Simulation summary

ordered In$_{0.8}$Al$_{0.2}$N (R3m) by r2SCAN -> mean electron mass 0.05 electron masses